Computed values

SCAN+rVV10 run on SnPb2Si (space group R3m) (remark: doubtful: it includes the strain energy of another functional's geometry) finished: energy of mixing ΔE_mix (reference states: SnSi3 and SnPb3, both in space group R3m) = 161.0 meV atom⁻¹
GGA-PBEsol run on Sn2Pb5Si (space group No. 160) (remark: doubtful: the cell and its end members may not have kept one structure) finished: energy of mixing ΔE_mix (reference states: SnSi3 and SnPb3, both in space group R3m) = 78.77 meV atom⁻¹